DFT results

| Crystal | Functional | Result |
|---|---|---|
| R-3c Al2O3(11-23) on Fm-3m RbI(100) | r2SCAN+rVV10 with HSE06 band edges | valence-band edge of Al₂O₃ above that of RbI -1.08 eV; conduction-band edge of Al₂O₃ above that of RbI 2.51 eV |
| cubic MgSe (100) covered by monoclinic In₂Ge₂O₇ (110) | r2SCAN+rVV10 with HSE06 band edges | valence-band edge of In₂Ge₂O₇ above that of MgSe -3.03 eV; conduction-band edge of In₂Ge₂O₇ above that of MgSe -1.68 eV |
| F-43m AlAs(110) on Fm-3m MgO(100) | r2SCAN+rVV10 with HSE06 band edges | valence-band edge of AlAs above that of MgO 3.11 eV; conduction-band edge of AlAs above that of MgO -1.60 eV |
| P42/nmc Zn3P2(100) on P-4m2 HgCdTe2(100) [zincblende (110)] | r2SCAN+rVV10 with HSE06 band edges | valence-band edge of Zn₃P₂ above that of HgCdTe₂ 0.351 eV; conduction-band edge of Zn₃P₂ above that of HgCdTe₂ 1.09 eV |